Computed values

LiFeCl4 [P21/c] | a search for hops corrected by DFT (r2SCAN+U+rVV10 and a learned potential, which alone relaxed some or all structures) (remark: here with no correction for the supercell's size) | 3D percolation barrier for vacancy-mediated Cl migration 0.894 eV